DFT results

Calculations on the (010) surface of Hf3Co (space group Cmcm) (no spin) with GGA-PBEsol yield a surface energy σ of 1.79 J m⁻².